## (001)-oriented polar orthorhombic HfO₂ (space group Pca2_1) between short-circuited (110)-oriented molybdenum electrodes, 8 cation planes thick, bcc Mo strained to fit the film, abrupt single-domain model, polarization counted from cubic fluorite, with 1/2 O added for each outermost cation at its top interface
LDA on r2SCAN+rVV10 geometries results
remark: not checked against measurements; such voltages were far off in lab checks, mostly with the wrong sign
built-in voltage (top electron barrier minus bottom, at zero displacement field): -0.34 V

## a shorted capacitor of wurtzite AlN (0001) between Ti-ended TiN(111) electrodes, 8 cation planes thick, rock-salt TiN strained to fit the film, abrupt single-domain model, with 1/3 N removed for each outermost cation at its top interface
RPBE on r2SCAN+rVV10 geometries results
remark: not checked against measurements; sensitive to spin; such voltages were far off in lab checks, mostly with the wrong sign
built-in voltage (top electron barrier minus bottom, at zero displacement field): -0.72 V

## short-circuited Pt(111)/wurtzite Al₀.₆₇Sc₀.₃₃N(0001)/Pt(111) capacitor, 8 cation planes thick, ordered alloy with zigzag chains of the rarer cation, fcc Pt strained to fit the film, abrupt single-domain model, with Nb in place of the metal of the electrode's first plane at its top interface
PBEsol on r2SCAN+rVV10 geometries results
remark: not checked against measurements; an electrode reconstructed; such voltages were far off in lab checks, mostly with the wrong sign
built-in voltage (top electron barrier minus bottom, at zero displacement field): -0.70 V

## short-circuited RuAl(110)/Hf₀.₅Zr₀.₅O₂(001)/RuAl(110) capacitor with a ferroelectric Pca2_1 film, 8 cation planes thick, ordered alloy, CsCl-type RuAl strained to fit the film, abrupt single-domain model, polarization counted from cubic fluorite, with 1/2 F added for each outermost cation at its top interface
LDA on r2SCAN+rVV10 geometries results
remark: not checked against measurements; such voltages were far off in lab checks, mostly with the wrong sign
built-in voltage (top electron barrier minus bottom, at zero displacement field): 0.14 V

## shorted capacitor of polar (Pca21) Hf0.5Zr0.5O2 (001) on Ti-ended TiN(111) and under Pd(111), 8 cation planes thick, ordered alloy, rock-salt TiN and fcc Pd strained to fit the film, abrupt single-domain model, polarization counted from cubic fluorite
r2SCAN+rVV10 results
remark: not checked against measurements; the top electrode is strained by up to 5.4%; such voltages were far off in lab checks, mostly with the wrong sign
built-in voltage (top electron barrier minus bottom, at zero displacement field): 1.83 V

## (001)-oriented polar orthorhombic Hf₀.₅Zr₀.₅O₂ (space group Pca2_1) between short-circuited oxygen-terminated IrO₂(100) electrodes, 8 cation planes thick, ordered alloy, rutile IrO2 strained to fit the film, abrupt single-domain model, polarization counted from cubic fluorite, with 1/2 N added for each outermost cation at its top interface
TASK on r2SCAN+rVV10 geometries results
remark: not checked against measurements; an electrode reconstructed; such voltages were far off in lab checks, mostly with the wrong sign
built-in voltage (top electron barrier minus bottom, at zero displacement field): 0.42 V

## (001)-oriented polar orthorhombic ZrO₂ (space group Pca2_1) between short-circuited (110)-oriented tungsten electrodes, 8 cation planes thick, bcc W strained to fit the film, abrupt single-domain model, polarization counted from cubic fluorite, with 1/2 H added for each outermost cation at its top interface
r2SCAN+rVV10 results
remark: not checked against measurements; such voltages were far off in lab checks, mostly with the wrong sign
built-in voltage (top electron barrier minus bottom, at zero displacement field): -0.10 V

## Ir(111)/Pca2_1-Hf₀.₅Zr₀.₅O₂(111)/Ir(111) junction in short circuit, 6 cation planes thick, ordered alloy, fcc Ir strained to fit the film, abrupt single-domain model, polarization counted from cubic fluorite, with 1/2 O removed and 1/2 N added for each outermost cation at its top interface
r2SCAN+rVV10 results
remark: not checked against measurements; such voltages were far off in lab checks, mostly with the wrong sign
built-in voltage (top electron barrier minus bottom, at zero displacement field): -0.33 V

## a shorted capacitor of polar (Pca21) ZrO2 (111) between Ru(0001) electrodes, 6 cation planes thick, hcp Ru strained to fit the film, abrupt single-domain model, polarization counted from cubic fluorite, with 1/2 O added for each outermost cation at its top interface
PBEsol on r2SCAN+rVV10 geometries results
remark: not checked against measurements; such voltages were far off in lab checks, mostly with the wrong sign
built-in voltage (top electron barrier minus bottom, at zero displacement field): 0.29 V

## (001)-oriented polar orthorhombic HfO₂ (space group Pca2_1) between short-circuited (110)-oriented tungsten electrodes, 8 cation planes thick, bcc W strained to fit the film, abrupt single-domain model, polarization counted from cubic fluorite, with 1/2 O removed and 1/2 N added for each outermost cation at its top interface
TASK on r2SCAN+rVV10 geometries results
remark: not checked against measurements; such voltages were far off in lab checks, mostly with the wrong sign
built-in voltage (top electron barrier minus bottom, at zero displacement field): -0.48 V

## (001)-oriented polar orthorhombic Hf₀.₅Zr₀.₅O₂ (space group Pca2_1) between short-circuited (110)-oriented molybdenum electrodes, 8 cation planes thick, ordered alloy, bcc Mo strained to fit the film, single domain, polarization counted from cubic fluorite, with Si in place of all the outermost cations at its top interface
RPBE on r2SCAN+rVV10 geometries results
remark: not checked against measurements; an interface reacted; such voltages were far off in lab checks, mostly with the wrong sign
built-in voltage (top electron barrier minus bottom, at zero displacement field): -0.14 V

## WZ AlN(0001) between (0001)-oriented ruthenium plates with no voltage across them, 8 cation planes thick, hcp Ru strained to fit the film, abrupt single-domain model, with 1/3 H added for each outermost cation at its top interface
TASK on r2SCAN+rVV10 geometries results
remark: not checked against measurements; sensitive to the k-mesh; such voltages were far off in lab checks, mostly with the wrong sign
built-in voltage (top electron barrier minus bottom, at zero displacement field): 0.02 V